HF adsorbate on the Co/Si-terminated CoSi2(110) facet
functional: rev-vdW-DF2
ΔZPE of adsorption: 0.03 eV
q_Bader(ads): -0.09 e
ΔΦ (after minus before adsorption) at one adsorbate per 1.21 nm²: 0.37 eV
highest-frequency harmonic mode of the adsorbate: 3524 cm^-1

Al(Me-amd)(C2H5)2 adsorbed on Al/Cu-terminated θ-CuAl2(101), Me-amd: N,N'-dimethylacetamidinate
functional: rev-vdW-DF2
ΔZPE of adsorption: 0.04 eV
q_Bader(ads): -0.24 e
ΔΦ (after minus before adsorption) at one adsorbate per 1.88 nm²: -0.51 eV
highest-frequency harmonic mode of the adsorbate: 3073 cm^-1